compound & symmetry & system & method & result \\
\hline
ZnInGaSnN4 & Aem2 & Cm order with 100% unlike pairs & CAM-B3LYP & calculated band gap 4.12 eV \\
Mn2FeCoNi2 & P3m1 & - & DFT-PBEsol & net moment 1.93 μB/atom \\